Computed values

r2SCAN+rVV10 with HSE06 band edges gives the silicon vacancy (V_Si) in monoclinic SiSe₂ (P2₁/c, no. 14) (Wyckoff site 4e at 0.36, 0.2, 0.36, growth conditions giving the lowest defect formation energy) (remark: further charges may be stable) an E_form (EF at midgap) of 1.89 eV.

r2SCAN+rVV10 with HSE06 band edges predicts that Hg on In's site in HgIn4P4S (R3m) (site 3a at 0 0 0.6, in the growth that favours it most) has an E_form (EF at midgap) of 0.86 eV.

r2SCAN with HSE06 band edges predicts that F on O's site in CaPdP2O7 (Imma) (site 8h at 0 0.06 0.7, in the growth that favours it most) has an E_form (EF at midgap) of 1.53 eV.

r2SCAN+rVV10 with HSE06 band edges gives Mg on Sc's site in CdSc2Se4 (Fd-3m) (in the growth that favours it most) an E_form (EF at midgap) of 0.43 eV.